Computed values

When Sc₃ZnS (space group Pm3̄m) is calculated with DFT (r2SCAN) (remark: without LO-TO splitting), the ω_max(Γ) is 532 cm^-1. When Nb₂W₃Co₄ (space group P3̄m1) is calculated with DFT-PBEsol (remark: doubtful: this method may have relaxed the cell to another structure than the given one; without LO-TO splitting), the ω_max(Γ) is 260 cm^-1. We ran DFT-PBEsol on ZnHg₄Se₂Te₃ (space group I4̄m2) (remark: without LO-TO splitting) and found that its ω_max(Γ) is 179 cm^-1. We ran DFT-PBEsol on Mg₄ZnS₂Se₃ (space group Imm2) ((001) plane strained biaxially by +1.5%) (remark: without LO-TO splitting) and found that its ω_max(Γ) is 359 cm^-1. We ran DFT-PBEsol on Cd₂Sn₂P₃Sb (space group C2) ((010) plane strained biaxially by +3%) (remark: without LO-TO splitting) and found that its ω_max(Γ) is 308 cm^-1. We ran DFT (r2SCAN) on Be₂Cd₂ZnHgS₆ (space group Cm) (+2.25% [100]/[010] shear strain) (remark: without LO-TO splitting) and found that its ω_max(Γ) is 604 cm^-1. We ran DFT-PBEsol on Pb₃Ge₂Si (space group Imm2) (remark: without LO-TO splitting) and found that its ω_max(Γ) is 349 cm^-1. When Pt₃Au₂Cu (space group P3̄m1) is calculated with SevenNet-l3i5 (machine-learned potential) (remark: without LO-TO splitting), the ω_max(Γ) is 223 cm^-1. When TaNiSi (space group F-43m) (at 15 GPa) is calculated with hybrid DFT (HSE06) (remark: without LO-TO splitting), the ω_max(Γ) is 351 cm^-1. We ran PET-OMat-S (machine-learned potential) on Ca₂YS₃ (space group P3̄m1) ([0001] axis strained uniaxially by -1.5%) (remark: without LO-TO splitting) and found that its ω_max(Γ) is 297 cm^-1. We ran DFT-PBEsol on MnOsSi₄ (space group P4/mmm) (remark: without LO-TO splitting) and found that its ω_max(Γ) is 553 cm^-1. When Ga₃TeSe₂ (space group Cm) ((001) plane strained biaxially by -1%) is calculated with r2SCAN+D3(BJ) (remark: without LO-TO splitting), the ω_max(Γ) is 304 cm^-1.